Simulation summary

With r²SCAN, we obtain for HgIn2PbI4 (space group C2/m) a volume of 40 Å^3/atom.
Calculations on C2 In1 Sn1 Ta4 (space group #38) with r²SCAN yield a volume of 16 Å^3/atom.
Calculations on MgPd6Ag5 (space group Cmmm) with r²SCAN yield a volume of 16 Å^3/atom.
Calculations on Sn2Se3 (space group R-3c) with r²SCAN yield a volume of 28 Å^3/atom.
Calculations on N2 Si3 Ti6 (space group #12) with r²SCAN yield a volume of 14 Å^3/atom.
Calculations on In1 La1 Pd1 Pt1 (space group #187) with PBEsol yield a volume of 21 Å^3/atom.
Calculations on Ga4Se3STe2 (space group Cm) with r²SCAN yield a volume of 28 Å^3/atom.
With PBEsol, we obtain for Nb1 O4 Sc1 (space group #65) a volume of 12 Å^3/atom.
With r²SCAN, we obtain for CaSb (space group R3m) a volume of 33 Å^3/atom.
Calculations on PtAl2In2Ga (space group P-4m2) with r²SCAN+SOC yield a volume of 20 Å^3/atom.
Calculations on Ba1 S1 Sr2 Te2 (space group #15) with HSE12s yield a volume of 36 Å^3/atom.
With SevenNet-0 (machine-learned potential), we obtain for MgLaIrGe2 (space group I-4m2) a volume of 20 Å^3/atom.
With optPBE-vdW, we obtain for Ge2 Ru6 Si1 (space group #189) a volume of 14 Å^3/atom.
Calculations on Sn2WMo2S10 (space group Cm) with r²SCAN+D3(BJ)-ATM yield a volume of 20 Å^3/atom.
Calculations on MgYZn2In (space group F222) with PBEsol yield a volume of 20 Å^3/atom.
Calculations on Ba1 Ge6 Mg1 N6 O6 Pb1 (space group #146) with HSE06 yield a volume of 16 Å^3/atom.
With HSE03, we obtain for Al1 O1 Sc3 (space group #47) a volume of 17 Å^3/atom.
With PBEsol, we obtain for Mg1 Pd1 Zn1 Zr1 (space group #216) a volume of 17 Å^3/atom.
With PBEsol, we obtain for Au1 V6 (space group #148) a volume of 13 Å^3/atom.
With EAM (force field), we obtain for Cu4 Pd3 (space group #69) (remark: doubtful: it relaxed to a cell whose proportions differ from the given one's by over 8%) a volume of 13 Å^3/atom.
Calculations on H6 Ir1 Na1 Ra1 (space group #216) with r²SCAN yield a volume of 14 Å^3/atom.
Calculations on As1 Ca1 Ge1 Ru2 (space group #107) with r²SCAN yield a volume of 18 Å^3/atom.
With PET-OMAD-S (machine-learned potential), we obtain for Hg3 Pb3 S5 Se1 (space group #8) a volume of 27 Å^3/atom.
Calculations on H4 Hf1 S4 Zr1 (space group #12) with BEEF-vdW yield a volume of 21 Å^3/atom.